| formula | space group | theory | remark | ΔE_f [eV/atom] |
|---|---|---|---|---|
| tetragonal AgZn2GaTe4 | I-42m | SG4 | - | -0.3 |
| trigonal TaW2Mo2C5 | P3m1 | DFT (PBEsol) | - | -0.2 |
| orthorhombic Sr2Mg5Ga3 | Amm2 | optB86b-vdW | doubtful: it includes the strain energy of another functional's geometry | -0.3 |
| monoclinic Ga2I3Br | C2 | PET-OMat-S+D3(BJ) (machine-learned potential) | - | -0.8 |
| MgPb2Ge2S5 | R3m | DFT (PBEsol) | - | -0.6 |
| triclinic Ca2Al4Se3S5 | P1 | PET-OMAD-S (machine-learned potential) | - | -1.3 |
| monoclinic Cd2Sn2As2PSb | C2 | r2SCAN meta-GGA | - | -0.2 |
| V4Au2CN | P-3m1 | r2SCAN meta-GGA | - | -0.6 |
| Mg2Sc2Pt4B | I4/mmm | r2SCAN meta-GGA | - | -0.8 |
| cubic Ti2GaAl | Fm-3m | r2SCAN meta-GGA | - | -0.3 |
| tetragonal IrSn2 | P42/mnm | optB86b-vdW | - | -0.2 |
| rhombohedral In3Ga4Sb7 | R3m | DFT (PBEsol) | - | -0.1 |